Calculated properties

| Formula | Symmetry | Case | Theory | Remark | Total spin moment per cell [Bohr magnetons] | Largest single-site spin moment (m_max) [Bohr magnetons] |
|---|---|---|---|---|---|---|
| Sc₆InAlN₈ | Pmmm | C substituting for N (next to 1 Al and 5 Sc), 12.5% C doping | r2SCAN | doubtful | 0.203 | 0.079 |
| TaNb3N4 | Pmm2 | neutral Nb vacancy (site 1 of 3), 32-atom cell | PBEsol | doubtful | 0.219 | 0.023 |
| AlBP₂ | P3m1 | Si substituting for B (site 3 of 3), 1 out of 9 | r2SCAN | doubtful | 0.488 | 0.039 |
| Li2TaNbO6 | R3 | neutral Ta vacancy, 40-atom cell | PBE | - | 4.999 | 0.821 |
| Mg₄STe₃ | P3m1 | neutral H interstitial defect, 32-atom simulation cell | r2SCAN | - | 1 | 0.361 |
| rhombohedral aluminium carbide | - | neutral missing C atom (6-fold site), biaxial ε∥ = +1.5% on (0001), 49 atoms/cell | WC | - | 2 | 0.045 |
| SnS₂ (tin(IV) sulfide) | I4₁/amd | In substituting for Sn, 1 out of 8 | PW91 | - | 0.932 | 0.113 |
| LiBSiO₄ | I-4 | Zn substituting for B, 1 out of 5 | PBEsol | - | 1 | 0.126 |